Computed values

crystal	symmetry	case	theory	remark	result
Zr3TiO8	No. 38	-	SevenNet-0 (machine-learned potential)	-	mean atomic volume 11.4 Å³/atom
beta-tridymite SiO2	P63/mmc	-2% biaxial strain in the (11-20) plane	GGA-PBE	doubtful	directional harmonic mean hole mass ⟨1/mh*⟩⁻¹ 1.520 mₑ; ΔE vs. the undeformed cell 9.820 meV/atom
KNaPbN2	No. 115	-	GGA-PBE	-	mass per unit volume 4.545 g/cm3; average distance from each atom to its closest neighbor 2.467 Å; length of lattice vector a 4.104 Å; lattice constant c 6.450 Å; ⟨dNN⟩ (Na site, 4-fold coordination) 2.356 Å
Li2ZnVO4	No. 187	-	PET-OMat-S (machine-learned potential)	without LO-TO splitting	highest Γ-point phonon frequency 726 cm⁻¹
CdPbTe2	No. 156	-	optB88-vdW	doubtful: it includes the strain energy of another functional's geometry	formation energy -0.39 eV/atom
In3AsSb2	No. 119	-	PET-MAD-S 1.6 (machine-learned potential)	without LO-TO splitting	highest Γ-point phonon frequency 196 cm⁻¹
Cr3AgO6	No. 12	-	r²SCAN	-	magnetic moment per atom 0.70 μ_B/atom
cubic potassium cadmium fluoride	No. 221	-	GGA-PBE	-	mass per unit volume 3.887 g/cm3; average distance from each atom to its closest neighbor 2.418 Å; length of lattice vector a 4.466 Å; ⟨dNN⟩ (Cd site, 6-fold coordination) 2.233 Å